Computed values

[HSE06 hybrid DFT] SrMg5 (P6/mmm) (remark: without LO-TO splitting): maximum zone-center phonon frequency (no LO-TO splitting) = 278 1/cm
[GFN1-xTB (tight binding)] Pt7Ge (Fm-3m) (remark: without LO-TO splitting): maximum zone-center phonon frequency (no LO-TO splitting) = 165 1/cm
[PET-OMat-S (machine-learned potential)] Nb6Pd3Au (Amm2) (remark: without LO-TO splitting): maximum zone-center phonon frequency (no LO-TO splitting) = 228 1/cm
[SevenNet-0 (machine-learned potential)] Ba2AlAgO4 (P4/mmm) (remark: without LO-TO splitting): maximum zone-center phonon frequency (no LO-TO splitting) = 549 1/cm
[PET-OMAD-S (machine-learned potential)] Sc5Sb3S (P63/mcm) (remark: without LO-TO splitting): maximum zone-center phonon frequency (no LO-TO splitting) = 391 1/cm
[PET-MAD-S 1.6 (machine-learned potential)] Sc3IrRhGa (I4/mmm) (remark: without LO-TO splitting): maximum zone-center phonon frequency (no LO-TO splitting) = 299 1/cm
[SevenNet-l3i5 (machine-learned potential)] CoNi2Ga (P4/mmm), -2% biaxial strain in the (001) plane (remark: without LO-TO splitting): maximum zone-center phonon frequency (no LO-TO splitting) = 292 1/cm
[DFT (PBEsol)] Ta6V2Pt (Immm) (remark: without LO-TO splitting): maximum zone-center phonon frequency (no LO-TO splitting) = 235 1/cm
[MACE-MPA-0 (machine-learned potential)] Ti2Mo2C3N (R-3m) (remark: without LO-TO splitting): maximum zone-center phonon frequency (no LO-TO splitting) = 639 1/cm
[PET-OMAD-S (machine-learned potential)] ZnPb3S4 (R-3m) (remark: without LO-TO splitting): maximum zone-center phonon frequency (no LO-TO splitting) = 257 1/cm
[rVV10] C4H12Br4FeP (F-43m), +2% biaxial strain in the (001) plane, other dimensions held (remark: without LO-TO splitting): maximum zone-center phonon frequency (no LO-TO splitting) = 3044 1/cm
[DFT (PBEsol)] CoPdS2 (P-6m2) (remark: without LO-TO splitting): maximum zone-center phonon frequency (no LO-TO splitting) = 435 1/cm
[SOGGA11] Pd3InSn2 (P-6m2) (remark: without LO-TO splitting): maximum zone-center phonon frequency (no LO-TO splitting) = 216 1/cm
[MACE-MPA-0 (machine-learned potential)] MnCo2InN (P4/mmm) (remark: without LO-TO splitting): maximum zone-center phonon frequency (no LO-TO splitting) = 477 1/cm
[PET-MAD-S 1.6+D3(BJ) (machine-learned potential)] C28H24N2O4S4 (P-1), at 1.5 GPa (remark: without LO-TO splitting): maximum zone-center phonon frequency (no LO-TO splitting) = 3230 1/cm
[DFT (PBEsol)] ScNi2 (Fd-3m), at 2.5 GPa (remark: without LO-TO splitting): maximum zone-center phonon frequency (no LO-TO splitting) = 351 1/cm
[r2SCAN meta-GGA] ZnMn2TiO6 (R3) (remark: without LO-TO splitting): maximum zone-center phonon frequency (no LO-TO splitting) = 667 1/cm
[EAM (force field)] Pd2Pt2Cu (Cmcm) (remark: without LO-TO splitting): maximum zone-center phonon frequency (no LO-TO splitting) = 225 1/cm
[PET-MAD-S 1.6 (machine-learned potential)] ScCd2Zn (Fm-3m) (remark: without LO-TO splitting): maximum zone-center phonon frequency (no LO-TO splitting) = 219 1/cm
[DFT (PBEsol)] Y5SiSe4 (I4/m) (remark: without LO-TO splitting): maximum zone-center phonon frequency (no LO-TO splitting) = 324 1/cm
[PET-OMat-S+D3(BJ) (machine-learned potential)] C10H24Cu2N4O8 (P-1), at 2 GPa (remark: not the ground state; without LO-TO splitting): maximum zone-center phonon frequency (no LO-TO splitting) = 3123 1/cm
[DFT-LDA] Ag2Co5Cu (Cmmm) (remark: without LO-TO splitting): maximum zone-center phonon frequency (no LO-TO splitting) = 289 1/cm
[PET-OMat-S (machine-learned potential)] RbBiCl6 (R-3m) (remark: without LO-TO splitting): maximum zone-center phonon frequency (no LO-TO splitting) = 274 1/cm
[PET-MAD-S 1.6+D3(BJ) (machine-learned potential)] InGeTe3 (R-3) (remark: without LO-TO splitting): maximum zone-center phonon frequency (no LO-TO splitting) = 285 1/cm